Calculated properties

Within PBEsol at r2SCAN's lattice, interstitial H next to interstitial H in HfZrO4 (Pc) (polar orthorhombic phase, Hf and Zr in alternate (001) planes, charge -2, C1 symmetry) is found to have a minimum H-Zr bond distance at the defect in the 96-site cell with one k-point of 1.914 angstrom and a bond length r(H–Zr) (2nd shortest at the defect centre, 96-site simulation cell, one k-point) of 1.957 angstrom.
Zn(Ti) in cubic strontium titanate (Pm-3m) was studied in HSE (remark: this charge state isn't settled), where its nearest-neighbour Zn–O distance, charge state +2 equals 1.92 angstrom and its Zn off-site displacement, q = +2 equals 0.20 angstrom.
An O atom (bonded to 4 Ga; 2.77 Å from the defect) at an O vacancy holding one H (charge +1; as H on metal; the missing O was bonded to 1 In and 2 Ga; nearest metals Ga at 1.8 Å, Ga at 1.9 Å, In at 2.1 Å, Ga at 3.0 Å and Ga at 3.3 Å) in a-In-Ga-O (cation ratio In:Ga = 1:2) was studied in r²SCAN (remark: not checked against measurements; a learned potential made the glass; without the cell's charged background, about 0.2 eV higher per unit of positive charge; with the core hole its sign may differ), where its O 1s BE shift (initial state only) vs. mean O BE of the defect-free film equals 0.66 eV and its initial-state O 1s core-level binding energy shift relative to the same atom in the defect-free structure equals 0.13 eV.
Within HSE06 ΔSCF on r2SCAN+rVV10 geometries, a Cl atom (bonded to Ta, and to Hf of the surface) of intact adsorbed TaCl5 on non-crystalline HfO2 carrying 6.7 OH per nm² of surface (coverage 0.84 × 10¹⁴ cm⁻²) (remark: not checked against measurements; one small patch, and a learned potential made the glass; a bond of the surface opens) is found to have a core-level Cl 2p3/2 binding-energy shift relative to Cl bonded to Ta in gaseous TaCl5, a mean over 5 such atoms of -2.62 eV.
Within r2SCAN molecular dynamics, the recoil ejection of H from the surface of (100) silicon substrate, originally bare with buckled dimers in a p(2×2) pattern, that has taken up 5.1 × 10¹⁴ H atoms cm⁻² (outermost H coordinated to 1 Si of the surface, kicked straight out along the normal, lateral cell area 1.18 nm², 0 K) (remark: not checked against measurements) is found to have an estimated outward kinetic energy Ek retained by the hydrogen atom after ejection by a recoil of 3.707 eV of 0.09 eV and an estimated outward kinetic energy Ek retained by the hydrogen atom after ejection by a recoil of 5.208 eV of 1.64 eV.
Within B2GP-PLYP-D3(BJ)//ωB97X-D3(BJ), the gas-phase dissociative electron attachment e⁻ + NbCl4(OiPr) → NbCl4 + OiPr⁻ (remark: not checked against measurements) is found to have a thermochemical onset at 0 K of 1.89 eV.
Within harmonic transition-state theory on optB88-vdW//rev-vdW-DF2, the reaction MoOBr* → MoBr* + O* on Si-terminated Mo3Si(110) precovered with 17.7 Si per nm² (1.35 nm² cell) (remark: the same calculation in rev-vdW-DF2 missed its lab check on clean surfaces' barriers; the surface itself rearranges; an adsorbed state may be short-lived; the saddle has no imaginary mode on a rigid slab; the search may have missed a lower arrangement of the layer) is found to have a lg(k_rev/s⁻¹) at 300 °C, site-normalised, unit coverages of 0.3.
Within G0W0@ωB97X-D3(BJ)//ωB97X-D3(BJ), gaseous Mg(OH)2 (name: dihydroxomagnesium) is found to have a binding energy of occupied level 1, counted from the highest, with levels of like energy grouped of 11.0 eV.
*RuCl4 + *AlCl3 → *AlCl4 + *RuCl3 on the mixed Al/Ru-terminated RuAl(110) surface was studied in optB88-vdW//rev-vdW-DF2 (remark: this method puts whole depositions too far uphill), where its ΔrE for separately adsorbed species equals 0.83 eV.
Within detailed balance with unit sticking on optB88-vdW//rev-vdW-DF2, Al(EtCp) adsorbed on Al-terminated NiAl(100) (remark: the same calculation in rev-vdW-DF2 missed its lab check on binding energies; an adsorbate's ring lies on the surface, and has nearly left its metal) is found to have a log10 of the desorption rate constant in s⁻¹ at 200 °C of -9.3, a log10 of the desorption rate constant in s⁻¹ at 300 °C of -4.3 and a log10 of the desorption rate constant in s⁻¹ at 400 °C of -0.8.
A vacancy of O next to interstitial H in ZrSiO4 (I41/amd) (charge -2, spin 1/2, about C1 symmetry, nucleus: Zr with 1 H at 2.02 Å and 7 O at 2.11 to 2.33 Å, 3.15 Å from the atom with the most spin) was studied in PBEsol on HSE06 geometries, where its atomic spin population (Voronoi partitioning) equals 0.193 electrons.
InSb (F-43m) with Bi replacing 3.12% of the Sb atoms (4.5×10²⁰ cm⁻³) (periodically repeated neutral impurity, at the pure host's r2SCAN+rVV10 lattice constants, SOC not included) was studied in LAK on r2SCAN geometries (remark: the same calculation in HSE06 missed its lab check), where its computed Δ(EC − EV) on doping for the host-like band edges equals -0.049 eV.